Simulation summary

We ran DFT (r2SCAN) on Nb3Ir2Pd (P4/mmm) and found that its electronic density of states N(E_F) with SO coupling is 0.78 per eV per atom. When calcium copper nitride (Ca2CuN) (Cmcm) is calculated with DFT (r2SCAN), the Bader partial charge averaged over Ca sites is 1.38 e, the Bader partial charge averaged over Cu sites is -0.76 e and the Bader partial charge averaged over N sites is -1.99 e. We ran DFT (r2SCAN) on terbium cobalt germanide (TbCo2Ge2) (I4/mmm) and found that its elastic modulus c11 is 213 GPa, its elastic modulus c12 is 59.5 GPa, its elastic modulus c13 is 90.7 GPa, its elastic modulus c33 is 208 GPa, its elastic modulus c44 is 82.2 GPa and its elastic modulus c66 is 78.9 GPa. When La3Mg2Ni4 intermetallic (C2/m) is calculated with DFT (r2SCAN) (remark: metallic, and in good metals electrons carry most of the heat), the B/G is 3.73, the v_l is 3.55 km/s, the shear sound velocity is 1.58 km/s, the v_m is 1.78 km/s, the Debye temperature is 192 K and the minimal lattice thermal conductivity (k_min) is 0.49 W/(m·K). When CsK3Sb2O5 (Cm) is calculated with DFT (r2SCAN), the atomic volume is 23 Å³ per atom. When C5H5CoN7O2 (P21/c) is calculated with r2SCAN+rVV10, the formation energy from the elements is 0.0 eV per atom. When Ti2VIr2CuAl2 (P-4m2) is calculated with DFT (r2SCAN), the magnitude of e²qQ/h at the V site is 0.145 MHz, the highest-frequency V NQR line is 0.031 MHz, the V_zz at the Al nucleus is -0.86 ×10²¹ V/m², the asymmetry parameter η of the Al EFG tensor is 0.79, the magnitude of e²qQ/h at the Al site is 3.07 MHz and the highest-frequency Al NQR line is 0.840 MHz. We ran r2SCAN+rVV10 on C4H8N2OS (P21/c) and found that its energy above hull (E_hull) is 107 meV per atom, its cohesive energy (E_coh) is 4.37 eV per atom and its volumetric mass density is 1.45 g/cm³.